Computed values

Task: estimate the HSE06 result for H interstitial in the interfacial region of amorphous SiO2 on the (-201) surface of β-Ga2O3 (0.1 Å into the β-Ga2O3 from interface 2, bonded to 1 O at charge +1, bonded to 1 Ga at charge -1) (remark: one site in one model; a metastable level; the H stays a proton, with its electrons on the stack's own atoms; its depth differs with its charge; this method missed its lab check; includes rebonding).
Answer: vertical level above valence band of β-Ga2O3 (charge -1 to 0) 0.62 eV, reorganization energy in the final charge state, q = -1 → 0 2.22 eV and mass-weighted structural difference between the equilibrium geometries in charge states 0 and -1 8.7 amu^½ Å